Simulation summary

FeO₆SbZr (P312) / r2SCAN, with HSE06's ε∞ / εs 24.2
InSe₃Si (R3̄) / r2SCAN+rVV10 / εs 13.1
SrTaF7 (P21/m) / DFT-r2SCAN / εs 8.3
Ag2CuAsS4 (I-4) / DFT-r2SCAN / εs 12.5
O₉Sr₃W₂ (C2/c) / r2SCANh / εs 44.0
BeCdGe₂P₄ (I4̄) / r2SCANh / εs 11.4
Bi₃NdO₆ (R3) / r2SCANh / εs 29.3
Mg₄O₅V (I4/m) / r2SCAN+U, with HSE06's ε∞ / εs 9.5
Ca3In2O6 (Pmc21) / r2SCANh / εs 14.7
N₂STh₂ (P3̄m1) / r2SCANh / εs 21.1
AlCuSSe (I2₁2₁2₁) / r2SCANh / εs 7.9
strontium orthogermanate (I4/mmm) / DFT-HSE06 / εs 16.5
zinc-blende magnesium oxide / DFT-HSE06 / εs 5.6 [expt.: MgO (Fm-3m): static permittivity 9.8 (at 10 GHz)]
Cr₂N₇Sr₅ (P1̄) / DFT-r2SCAN / εs 15.2
Mg3V2O8 (Cmce) / DFT-r2SCAN / εs 9.0 [expt.: static permittivity 9.4 (ceramic, microwave frequency)]
CuPt-ordered As₂GaIn (R3m) / HSEsol / εs 14.1
Mg₃O₄Zn (Cm) / DFT-r2SCAN / εs 6.4
B-niobium pentoxide (C2/c) / DFT-HSE06 / εs 34.4 [expt.: Nb2O5 (amorphous): static permittivity 40]
kesterite Cu2ZnSiS4 (I-4) / r2SCANh / εs 8.3
orthorhombic calcium metatantalate / DFT-HSE06 / εs 40.6 [expt.: CaTa2O6 (phase not stated): static permittivity 21.2 (ceramic, microwave frequency)]
orthorhombic bismuth metasilicate (Cmc2₁) / r2SCAN+rVV10 / εs 35.2 [expt.: static permittivity 30 (orthorhombic)]
CaDy₂S₄ (I4̄2d) / DFT-HSE06 / εs 20.8
yttrium chromate(VI) (Fddd) / r2SCAN+U / εs 9.7
Cd₃S₄Zn (P4̄3m) / HSEsol / εs 8.6